With PBEsol+D3(BJ), we obtain for C10H4F2O2Se in Pnma (remark: doubtful: it includes the strain energy of another functional's geometry) an E_f of -0.23 eV per atom.
In experiments on VC (cubic face-centered, Fm-3m), the formation enthalpy is -24.1 kcal/mol. Calculations on vanadium carbide in P6_3/mmc, No. 194 (wurtzite input cell) with PET-MAD-S 1.6 (machine-learned potential) yield an E_f of -0.53 eV per atom.